Calculated properties

According to transition-state theory on r2SCAN+rVV10, the reaction Si-Si + HF → Si-F + H-Si of one molecule with one Si-Si bond in amorphous hydrogenated silicon with 10 at.% hydrogen content (simulated as H12Si108) (one bond picked for low ETS, r = 2.45 Å, attacked Si coordination: 4 Si, leaving Si coordination: 4 Si at 102°/114°/118° to the bond) (remark: not checked against measurements; a learned potential made the glass; other bonds change too; the highest of 4 saddles; a higher saddle may lie on the way; no tunnelling or back reaction) has a log10(A/s⁻¹) at 25 °C (ZPE term included in A) of 14.4, a log₁₀ k (k in s⁻¹, from the reactant complex, 400 °C) of 7.0, a log10(A/s⁻¹) at 400 °C (ZPE term included in A) of 13.2, a log₁₀ k (k in s⁻¹, from the reactant complex, 900 °C) of 9.3 and a log10(A/s⁻¹) at 900 °C (ZPE term included in A) of 12.9.

According to transition-state theory on r2SCAN+rVV10, the reaction Si-C + H2 → Si-H + H-C of one molecule with one Si-C bond in a-SiOCN containing 11 at.% H (Si40O40N18C10H14 cell) (for cleavage of one typical 1.84 Å bond between the Si under attack (bound to 1 O, 2 N, 1 C) and the departing C (bound to 2 H, 2 Si, at 106°, 113° and 114° to that bond)) (remark: not checked against measurements; the glass is a bond-switching model; other bonds change too; no tunnelling or back reaction) has a log10(A/s⁻¹) at 25 °C (ZPE term included in A) of 8.3, a log₁₀ k (k in s⁻¹, from the reactant complex, 400 °C) of -16.4, a decadic logarithm of the rate in s⁻¹, normalised per bond, with the dissolved molecules in equilibrium with 1 bar of gas at 400 °C of -18.9, a log10(A/s⁻¹) at 400 °C (ZPE term included in A) of 8.8, a log₁₀ k (k in s⁻¹, from the reactant complex, 900 °C) of -5.7 and a decadic logarithm of the rate in s⁻¹, normalised per bond, with the dissolved molecules in equilibrium with 1 bar of gas at 900 °C of -8.2.

At the transition-state theory on r2SCAN+rVV10 level, the reaction Si-CH3 + HCl → Si-Cl + CH4 of one molecule with one Si-CH3 bond in hydrogenated amorphous silicon carbonitride (SiCN:H) with 39% H (modelled as Si36N22C28H54) (at one 1.86 Å bond picked as typical, with the attacked Si bonded to 2 N and 2 C, and the leaving C to 3 H and 1 Si at angles of 110°, 110° and 113° to the bond) (remark: not checked against measurements; the glass is a bond-switching model; the highest of 2 saddles; a higher saddle may lie on the way; no tunnelling or back reaction) shows a log10(A/s⁻¹) at 25 °C (ZPE term included in A) of 12.6, a log₁₀ k (k in s⁻¹, from the reactant complex, 400 °C) of 2.2, a decadic logarithm of the rate in s⁻¹, normalised per bond, with the dissolved molecules in equilibrium with 1 bar of gas at 400 °C of -3.3, a log10(A/s⁻¹) at 400 °C (ZPE term included in A) of 12.5, a log₁₀ k (k in s⁻¹, from the reactant complex, 900 °C) of 6.6 and a decadic logarithm of the rate in s⁻¹, normalised per bond, with the dissolved molecules in equilibrium with 1 bar of gas at 900 °C of 0.7.

According to transition-state theory on r2SCAN+rVV10, the reaction Si-N + HF → Si-F + H-N of one molecule with one Si-N bond in hydrogenated amorphous silicon nitride (SiN:H) with 20% H (modelled as Si44N62H26) (at one 1.8 Å bond picked as typical, with the attacked Si bonded to 4 N, and the leaving N to 3 Si at angles of 113° and 140° to the bond) (remark: not checked against measurements; the glass is a bond-switching model; the attacked bond doesn't fully break; a higher saddle may lie on the way; no tunnelling or back reaction) has a log10(A/s⁻¹) at 25 °C (ZPE term included in A) of 12.6, a log₁₀ k (k in s⁻¹, from the reactant complex, 400 °C) of 3.3, a decadic logarithm of the rate in s⁻¹, normalised per bond, with the dissolved molecules in equilibrium with 1 bar of gas at 400 °C of -2.2, a log10(A/s⁻¹) at 400 °C (ZPE term included in A) of 12.5, a log₁₀ k (k in s⁻¹, from the reactant complex, 900 °C) of 7.2 and a decadic logarithm of the rate in s⁻¹, normalised per bond, with the dissolved molecules in equilibrium with 1 bar of gas at 900 °C of 1.0.